First-principles data

compound; symmetry; theory; result
Cs2Li3Br5; C2/m, no. 12; r²SCAN + SOC; "valence spin splitting 0.00 meV; valence spin splitting coefficient α 0.00 eV Å; conduction spin splitting 0.00 meV; conduction spin splitting coefficient α 0.00 eV Å"
FeAs2O6; C2/m, no. 12; r²SCAN+U; largest spin moment within a sphere 3.55 μB